First-principles data

epitaxial SrTiO3 on Ge(001), with 0 added O atoms
functional: r2SCAN with dielectric-dependent hybrid r2SCAN band edges
remark: this method failed its lab check
IPE threshold: 1.40 eV